Simulation summary

We ran transition-state theory on optB88-vdW//r2SCAN+rVV10 (no better than guessing on published processes) on the initial uptake of (1-ethyl-1,4-cyclohexadiene)(ethylbenzene)ruthenium with no inhibitor on bare C54-TiSi2(001) vs. a-SiO2 (4.1 OH/nm²) (P_prec = 10 Pa) (remark: r2SCAN+rVV10 missed its lab check on sticking probabilities; first steps on ideal surfaces, not a film's selectivity; one patch of a glass that a learned potential made; the limits are for a further step that takes 1 s or no time; the reference surface relaxed to a lower form; the slab has a lower form; this approach missed its lab check on selectivity; uptake on SiO2 is rough; uptake on TiSi2(001) may be too high) and found that its upper estimate of the log10 relative uptake rate, TiSi2 (001) versus SiO2, at 350 °C is 5.8.